α-Al2O3 (R-3c), La–La complex (LaAl–LaAl), charge -1, spin 1/2, about C1 symmetry, nucleus: Al with 6 O at 1.79 to 2.08 Å, 2.98 Å from the atom with the most spin by DD-PBE0 on HSE06 geometries => ²⁷Al quadrupolar coupling constant 6.07 MHz, Voronoi spin population of the atom 0.038 electrons
wurtzite AlN, Sc–Ti complex (ScAl–TiAl), charge -1, spin 1, about Cs symmetry, nucleus: Al with 4 N at 1.86 to 1.90 Å, 2.92 Å from the atom with the most spin, mean of 2 alike by PBEsol on HSE06 geometries => ²⁷Al quadrupolar coupling constant -2.29 MHz, Voronoi spin population of the atom 0.031 electrons